Simulation summary

formula	symmetry	case	theory	remark	computed VBM–CBM gap [eV]	experiment
cubic perovskite ZnKF$_{3}$	-	-	DFT (LDA)	-	3.57	-
In$_{2}$S$_{3}$	C2/m, monoclinic	+3% biaxial (001) strain at constant perpendicular cell length	r2SCAN+D3(BJ)	-	1.36	unstrained In2S3 (β, I41/amd): band gap = 2.1 eV (indirect)
PtSeSO$_{8}$	Cm, monoclinic	(010) biaxial strain, ε = -0.8%	MGGAC	-	2.73	-
Ge2P2Te5	P-3m1	-	r2SCAN+rVV10	-	0.21	-
Sc$_{2}$Te	I4/mmm, tetragonal	(001) biaxial strain, ε = -3%	HISS	-	0.00	-
Sn$_{3}$AuSr	I4mm, tetragonal	-	HISS+SOC	-	0.00	-
AgLiSe	Cmme, orthorhombic	at the lattice parameters of LiAgS	DSH	-	2.80	-
c-BN	-	-1.2% uniaxial strain parallel to [001]	TPSS	-	4.34	unstrained BN (cubic, F-43m): band gap = 6.4 eV
Zn$_{2}$CdSTe$_{2}$	Imm2, orthorhombic	-	DFT-HSE06	-	1.61	-
PtK$_{2}$H$_{4}$	I4/mmm, tetragonal	-	DD-PBE0	-	5.21	-
ZrRu2Si	Fm-3m	-3% uniaxial strain along [001], other dimensions held	vdW-DF-cx	doubtful: the gap is so narrow that the bands may be crossed or inverted	0.06	-
WIn$_{2}$O$_{6}$	P-31m, trigonal	-	DFT-HSE06	-	4.05	-
ordered HfTa$_{0.5}$Nb$_{0.5}$C$_{2}$	P2/m, monoclinic	-	DFT-HSE06	-	0.00	-
Au$_{3}$AgLi$_{4}$S$_{4}$	C2/m, monoclinic	-	rev-vdW-DF2	-	1.30	-
W$_{5}$V$_{3}$	Im-3m, cubic	-	rMS-RPBEl	-	0.00	-
Ge3Si2C	I-4m2	+1% biaxial strain in the (001) plane, other dimensions held	DFT-PBEsol	-	0.00	-
Cu$_{4}$BaAs$_{2}$	Cmmm, orthorhombic	+2.4% biaxial (100) strain at constant perpendicular cell length	HSE12s+SOC	-	0.00	-
GaIn$_{3}$Sc$_{3}$N$_{7}$	R3m, rhombohedral	(0001) biaxial strain, ε = +0.5%	r2SCAN+D3(BJ)-ATM	-	1.07	-
NbTa$_{2}$AsB$_{2}$	Amm2, orthorhombic	-	HSE12s	-	0.00	-
SnInCu	R-3m, rhombohedral	-	DFT-PBEsol	-	0.00	-
Al$_{3}$Ga$_{2}$TlAs$_{6}$	P3m1, trigonal	-	DFT-HSE06	-	0.79	-
AlIn$_{5}$N$_{6}$	P31m, trigonal	-	evGW@r2SCAN	-	0.82	-
Y2CuAu	Fm-3m	-	HISS	-	0.00	-
ordered HfS$_{2}$Br$_{1.5}$Cl$_{0.5}$	P1, triclinic	-	HSE06+D3(BJ)	-	2.52	-